ωB97X-D3(BJ) predicts that the transition state for the gas-phase protolysis reaction GeH2(NH2)2 + NH3 → GeH(NH2)3 + H2 (singlet path) has a d(H–H) of the forming bond of 1.18 Å and a H-H Mayer bond order (forming bond) of 0.47.